Within r2SCAN+rVV10, the (010) face of K4Pd2TeSe2S (Pmm2) is found to have a surface energy γ of 0.8 J/m².
MgZnSe2 (Pmn21) was studied in HSE06, where its computed band gap equals 3.0 eV.
Sr4IrIn (C2/c) was studied in r2SCAN, from the optical spectrum, where its plasma frequency of the conduction electrons equals 2.10 eV.
Within r2SCAN+U, 21R hexagonal perovskite Ba7Ca2Mn5O20 (remark: the magnetic order is undecided) is found to have a maximum local moment m_max of 2.72 μ_B, a μ_0M_s of 0.02 T and a magnetic energy difference ΔE = E_other − EFM (lowest-energy other order) of -14 meV per magnetic atom.